Crystal  Space group  System  measured  Functional  Remark  Result
GaZn₂Rh  P2₁/m  -  -  r2SCAN meta-GGA  -  lattice constant a 5.197 angstrom; lattice parameter b 4.133 angstrom; lattice parameter c 5.306 angstrom; crystallographic density Dx 8.974 g/cc; average nearest-neighbor distance ⟨dNN⟩ 2.498 angstrom; β angle of the conventional unit cell 99.97 deg
Co₂Cr₂VNb₃  Pmm2  -  -  DFT (PBEsol)  -  density of electronic states g(E) within roughly 0.4 eV on either side of the Fermi level 0.959 states/eV per atom; relative energy E_rel (reference: I4mm ordering) -16.35 meV/atom
TaCs₂OBr₅  I4mm  -  -  HSE06 hybrid DFT  -  calculated minimum direct energy gap 3.214 eV; hole conductivity effective mass (directional harmonic mean) 1.413 m_e
CaPd3Ge  Imma  on the lattice of BaPd3Ge  -  DFT (PBEsol)  -  θD^el 227.8 K
C₄H₁₀N₂O₄  P2₁2₁2₁  -0.5% biaxial strain in the (001) plane  -  EV93  -  electron band mass 3.39 m_e
YNaK₂Cl₆  R3̄  -3% biaxial strain in the (0001) plane  -  DFT (PBEsol)  -  median photon energy of the optical transitions 9.259 eV; strain energy per atom 6.674 meV/atom; average in-plane stress (σxx + σyy)/2 (tensile > 0) -1.069 GPa
Cu₂Ge  P4/nmm  -  -  WC  doubtful: it includes the strain energy of another functional's geometry  relative total energy (Fm3̄m phase taken as zero) -125.4 meV/atom
alpha-boron  R3̄m  -0.8% uniaxial strain along [11-20]  unstrained B (β-rhombohedral, R-3m): hole mass 1.8 m_e  r2SCAN meta-GGA  -  hole conductivity effective mass (directional harmonic mean) 0.271 m_e; strain energy per atom 0.678 meV/atom; uniaxial stress (+ tensile, − compressive) -3.613 GPa
Y3Fe3Sn  Cmcm  -  -  DFT (PBEsol)  -  heat of formation -0.20 eV atom⁻¹
AuAgPb₄O₆  Cmcm  at 20 GPa  -  HSE06 hybrid DFT  -  calculated bandgap energy 1.07 eV
SnCe₂O  P4/nmm  -  -  SevenNet-0 (machine-learned potential)  -  compression modulus 67 GPa
Mo₂NbSe₄Te₂  P3m1  -  -  HSE06+D3(BJ)  -  calculated bandgap energy 0.00 eV